Calculated properties

Within r²SCAN, Dy2OS2 (Pnma) is found to have a 5d-projected electron count per Dy site in the occupied bands of 1.6, a centroid of the occupied Dy 5d PDOS (E_VBM = 0) of -3.21 eV, a 2p-projected electron count per O site in the occupied bands of 4.9, a centroid of the occupied O 2p PDOS (E_VBM = 0) of -3.02 eV, a 3p-projected electron count per S site in the occupied bands of 4.8 and a centroid of the occupied S 3p PDOS (E_VBM = 0) of -1.74 eV.